Electrons in BeZn₂MgO₄ (I4̄2m) was studied in r2SCAN + SOC, where its Seebeck coefficient at 900 K and a carrier concentration of 1e+18 cm⁻³ equals -494 uV/K, its Seebeck coefficient at 900 K and a carrier concentration of 1e+19 cm⁻³ equals -298 uV/K and its Seebeck coefficient at 900 K and a carrier concentration of 1e+20 cm⁻³ equals -126 uV/K. Electrons in barium copper sulfur fluoride (BaCuSF) (P4/nmm) was studied in HSE06 + SOC, where its Seebeck coefficient at 900 K and a carrier concentration of 1e+18 cm⁻³ equals -569 uV/K, its Seebeck coefficient at 900 K and a carrier concentration of 1e+19 cm⁻³ equals -372 uV/K, its Seebeck coefficient at 900 K and a carrier concentration of 1e+20 cm⁻³ equals -184 uV/K and its Seebeck coefficient at 900 K and a carrier concentration of 1e+21 cm⁻³ equals -74 uV/K. Electrons in PdSrF₆ (R3̄) was studied in HSE06 + SOC (remark: The electrons are so heavy that they may hop rather than move in bands, which the calculation assumes), where its Seebeck coefficient at 900 K and a carrier concentration of 1e+18 cm⁻³ equals -861 uV/K, its Seebeck coefficient at 900 K and a carrier concentration of 1e+19 cm⁻³ equals -663 uV/K, its Seebeck coefficient at 900 K and a carrier concentration of 1e+20 cm⁻³ equals -464 uV/K and its Seebeck coefficient at 900 K and a carrier concentration of 1e+21 cm⁻³ equals -265 uV/K. Electrons in CaBa₂P₂ (P2₁/c) was studied in HSE06 + SOC, where its Seebeck coefficient at 900 K and a carrier concentration of 1e+18 cm⁻³ equals -679 uV/K, its Seebeck coefficient at 900 K and a carrier concentration of 1e+19 cm⁻³ equals -481 uV/K, its Seebeck coefficient at 900 K and a carrier concentration of 1e+20 cm⁻³ equals -284 uV/K and its Seebeck coefficient at 900 K and a carrier concentration of 1e+21 cm⁻³ equals -103 uV/K. Holes in InB5O8(OH)2 (C2) was studied in HSE06 + SOC (remark: The holes are so heavy that they may hop rather than move in bands, which the calculation assumes), where its Seebeck coefficient at 900 K and a carrier concentration of 1e+18 cm⁻³ equals 861 uV/K, its Seebeck coefficient at 900 K and a carrier concentration of 1e+19 cm⁻³ equals 663 uV/K, its Seebeck coefficient at 900 K and a carrier concentration of 1e+20 cm⁻³ equals 465 uV/K and its Seebeck coefficient at 900 K and a carrier concentration of 1e+21 cm⁻³ equals 266 uV/K. Electrons in LiYbBi (Pnma) was studied in r2SCAN + SOC (remark: The undoped crystal's own electrons and holes change the coefficient by 10 μV/K or more up to 10²⁰ per cm³ at 300 K, up to 10²¹ at 600 K and up to 10²¹ at 900 K, and the second set's often at heavier doping and lower temperature too. Those values hang on the overlap, and on giving electrons and holes the same relaxation time. r2SCAN can close a real gap), where its Seebeck coefficient at 900 K and a carrier concentration of 1e+18 cm⁻³ equals -72 uV/K, its Seebeck coefficient at 900 K and a carrier concentration of 1e+19 cm⁻³ equals -72 uV/K, its Seebeck coefficient at 900 K and a carrier concentration of 1e+20 cm⁻³ equals -71 uV/K and its Seebeck coefficient at 900 K and a carrier concentration of 1e+21 cm⁻³ equals -63 uV/K. Electrons in SnCa₃Te₄ (P4/mmm) was studied in r2SCAN + SOC (remark: The undoped crystal's own electrons and holes change the coefficient by 10 μV/K or more up to 10¹⁸ per cm³ at 900 K, and the second set's often at heavier doping and lower temperature too. Those values hang on the gap, and on giving electrons and holes the same relaxation time. r2SCAN usually makes a gap too narrow. HSE06 gives these bands a gap of 0.86 eV), where its Seebeck coefficient at 900 K and a carrier concentration of 1e+18 cm⁻³ equals -275 uV/K, its Seebeck coefficient at 900 K and a carrier concentration of 1e+19 cm⁻³ equals -378 uV/K, its Seebeck coefficient at 900 K and a carrier concentration of 1e+20 cm⁻³ equals -210 uV/K and its Seebeck coefficient at 900 K and a carrier concentration of 1e+21 cm⁻³ equals -71 uV/K. Electrons in Ba₂GeAs₂ (P2₁/c) was studied in r2SCAN + SOC (remark: The undoped crystal's own electrons and holes change the coefficient by 10 μV/K or more up to 10¹⁸ per cm³ at 600 K and up to 10¹⁹ at 900 K, and the second set's often at heavier doping and lower temperature too. Those values hang on the gap, and on giving electrons and holes the same relaxation time. r2SCAN usually makes a gap too narrow. HSE06 gives these bands a gap of 0.91 eV), where its Seebeck coefficient at 900 K and a carrier concentration of 1e+18 cm⁻³ equals -257 uV/K, its Seebeck coefficient at 900 K and a carrier concentration of 1e+19 cm⁻³ equals -415 uV/K, its Seebeck coefficient at 900 K and a carrier concentration of 1e+20 cm⁻³ equals -266 uV/K and its Seebeck coefficient at 900 K and a carrier concentration of 1e+21 cm⁻³ equals -78 uV/K.